Simulation summary

We ran r²SCAN-D4//ωB97X-D3(BJ) on the gas-phase dissociative electron attachment e⁻ + S(OH)(OiPr) → S(OiPr) + OH⁻ (remark: not checked against measurements) and found that its 0 K thermochemical threshold energy is 1.36 eV. We ran B2GP-PLYP-D3(BJ)//ωB97X-D3(BJ) on the gas-phase dissociative electron attachment e⁻ + ICl2 → ICl⁻ + Cl (remark: not checked against measurements) and found that its 0 K thermochemical threshold energy is -1.65 eV. When the gas-phase dissociative electron attachment e⁻ + GeHEt3 → GeEt3 + H⁻ is calculated with B2GP-PLYP-D3(BJ)//ωB97X-D3(BJ) (remark: not checked against measurements), the 0 K thermochemical threshold energy is 3.04 eV. When the gas-phase dissociative ionization e⁻ + Bi(NMe2) → Bi + NMe2⁺ + 2 e⁻ is calculated with CCSD(T)//ωB97X-D3(BJ) (remark: not checked against measurements; a ground state's spin is unsure; the ion is taken intact, though it has a lower isomer), the 0 K thermochemical threshold energy is 10.40 eV. We ran CCSD(T)//ωB97X-D3(BJ) on the gas-phase dissociative electron attachment e⁻ + SnMe2Br2 → SnMe2Br⁻ + Br (remark: not checked against measurements) and found that its 0 K thermochemical threshold energy is 1.04 eV. When the gas-phase dissociative electron attachment e⁻ + Si(nBu)F2 → SiF2⁻ + nBu is calculated with CCSD(T)//ωB97X-D3(BJ) (remark: not checked against measurements), the 0 K thermochemical threshold energy is 1.37 eV. When the gas-phase dissociative electron attachment e⁻ + AlCl(OEt) → AlCl + OEt⁻ is calculated with B2GP-PLYP-D3(BJ)//ωB97X-D3(BJ) (remark: not checked against measurements), the 0 K thermochemical threshold energy is 1.27 eV. We ran ωB97M-V//ωB97X-D3(BJ) on the HfCl2Br + Br⁻ channel of DEA to gaseous HfCl2Br2 (remark: not checked against measurements) and found that its 0 K thermochemical threshold energy is 1.21 eV.